Computed values

We ran r²SCAN on YBO<sub>3</sub>(310) (space group Cmcm) (outermost layer 2 B, subsurface 2 O) and found that its surface energy is 0.91 J/m².